Crystal  Symmetry  System  Functional  Strain-induced change in total energy [meV per atom]  Applied uniaxial stress (σ > 0 for tension) [GPa]
Zn3Al2Ge3N8  Pm  -1.6% uniaxial strain along [100]  MACE-MPA-0 (machine-learned potential)  1.843  -2.987